PET-OMat-S (machine-learned potential) run on KFeSe2 in C2/c, no. 15, Ti substituting for Fe, substitution level 1/8 finished: substitution energy = -2.61 eV
SevenNet-0 (machine-learned potential) run on BaNb7O9 in P4/mmm, no. 123, Cd substituting for Nb (site 1 of 3), substitution level 1/14 finished: substitution energy = 2.13 eV
DFT-r2SCAN run on 2H-copper aluminum dioxide, In substituting for Al, substitution level 1/18 finished: substitution energy = 5.02 eV
PET-OMat-S (machine-learned potential) run on TaNb2Fe8Al in P3m1, Co substituting for Fe (site 2 of 4), 1 in 24 finished: substitution energy = -0.07 eV
r2SCAN+rVV10 run on Sc3PtNi2 in P4/mmm, no. 123, Lu substituting for Sc (8-fold site), substitution level 1/12 finished: substitution energy = 0.10 eV
DFT-PBEsol run on FeGa3 in P42/mnm, Nb substituting for Fe, 1 in 8 finished: substitution energy = 2.07 eV
r2SCAN+rVV10 run on InGa4Sb5 in I-4, no. 82, Si substituting for Ga, substitution level 1/12 (remark: doubtful: it includes the strain energy of another functional's geometry) finished: substitution energy = 1.53 eV
SevenNet-l3i5 (machine-learned potential) run on La4GeAs2 in I-42d, Sb substituting for As, 1 in 8 finished: substitution energy = 0.59 eV
DFT-PBEsol run on Ga4P2AsSb in Pm, no. 6, Si substituting for As, substitution level 1/4 (remark: doubtful) finished: substitution energy = 0.91 eV
r2SCAN+rVV10 run on Y3ScO6 in R-3, no. 148, As substituting for Sc (site 1 of 2), substitution level 1/4 finished: substitution energy = 8.09 eV
WC run on Ca2Au3InAl4 in P-4m2, no. 115, Cd substituting for In, substitution level 1/4 (remark: doubtful: it includes the strain energy of another functional's geometry) finished: substitution energy = 0.06 eV
PET-OMat-S (machine-learned potential) run on Al3C in R-3m, no. 166, Si substituting for Al (12-fold site), substitution level 1/21 finished: substitution energy = 0.50 eV
DFT-r2SCAN run on FeAl3Si2 in Pbcn, Ge substituting for Si, 1 in 8 finished: substitution energy = 0.24 eV
optB88-vdW run on NiSi2 in Fm-3m, Rh substituting for Ni, 1 in 8 (remark: doubtful: it includes the strain energy of another functional's geometry) finished: substitution energy = -0.40 eV
vdW-DF2 run on La4PoTe3 in Pm-3m, no. 221, Bi substituting for Po, substitution level 1/4 (remark: doubtful) finished: substitution energy = 0.17 eV
DFT-PBEsol run on infinite-layer CaCuO2, Fe substituting for Ca, substitution level 1/8 finished: substitution energy = 4.90 eV
DFT-HSE06 run on TiMo5Al2 in P-4m2, no. 115, Ge substituting for Al, substitution level 1/8 (remark: doubtful: it includes the strain energy of another functional's geometry) finished: substitution energy = -0.34 eV
r2SCAN+SOC run on A15 V3Ge in Pm-3n, As substituting for V, 1 in 24 (remark: doubtful: it includes the strain energy of another functional's geometry) finished: substitution energy = 0.38 eV
SOGGA run on Ti3Nb13 in Amm2, no. 38, Hf substituting for Ti (next to 12 Nb and 2 Ti), substitution level 1/6 (remark: doubtful: it includes the strain energy of another functional's geometry) finished: substitution energy = 0.14 eV
DFT-r2SCAN run on Ag7Al in Pmmm, no. 47, Pb substituting for Ag (site 3 of 4), substitution level 1/28 (remark: doubtful) finished: substitution energy = 0.65 eV
DFT (LDA) run on alpha-gallium sesquioxide, Zn substituting for Ga, substitution level 1/16 (remark: doubtful: it includes the strain energy of another functional's geometry) finished: substitution energy = 3.15 eV
r2SCAN+D3(BJ)-ATM run on boron monoselenide, C substituting for B in a sheet, substitution level 1/32 (remark: doubtful: it includes the strain energy of another functional's geometry) finished: substitution energy = 3.51 eV
optB88-vdW run on LaIrPdAs2 in P4/nmm, no. 129, Zr substituting for La, substitution level 1/8 (remark: doubtful: it includes the strain energy of another functional's geometry) finished: substitution energy = 2.49 eV
optPBE-vdW run on Zr2Mo2C3 in P-1, Cl substituting for C (next to 3 Mo and 3 Zr), 1 in 15 (remark: doubtful: it includes the strain energy of another functional's geometry) finished: substitution energy = 2.49 eV